Calculated properties

According to SevenNet-l3i5 (machine-learned potential), a copper dopant on a platinum site (CuPt) in L12 Pt₃In (1 of 24 replaced) has a substitutional energy of 0.1 eV. According to HISS+SOC, the (100) surface of AlBiO₄ (space group Cmmm) (6.5 Å slab) has a VBM depth below vacuum of 8.7 eV. At the r2SCAN+D3(BJ) level, the (100) surface of Mg2Rh3In (space group Cmmm) (11.0 Å film) shows a specific surface energy of 2.1 J/m^2. At the GAM level, the (100) surface of IrGeP (space group Pmn2₁) (10.1 Å slab) shows a specific surface energy of 1.2 J/m^2. According to WC, L21 MnRh₂Al has a density of states N(E) averaged over approximately E_F ± 0.4 eV of 0.574 states/eV per atom, a near-E_F spin polarization of 80.21 % and a largest local magnetic moment (spin contribution) of 3.343 μ_B. According to OFR2, Au substituting for Co (site 1 of 4) in Co4Si5 (space group P21/m) (1 in 16) has a density of states N(E) averaged over approximately E_F ± 0.4 eV of 0.271 states/eV per atom. According to rVV10, Sb substituting for Sn (site 1 of 4) in Sn2Si3 (space group Cm) (1 in 12) (remark: doubtful: it includes the strain energy of another functional's geometry) has a substitutional energy of 0.6 eV. At the vdW-DF2 level, Ga substituting for Co in Ru2Ir9Co (space group P4/mmm) (1 in 4) shows a density of states N(E) averaged over approximately E_F ± 0.4 eV of 0.950 states/eV per atom and a near-E_F spin polarization of 0.63 %.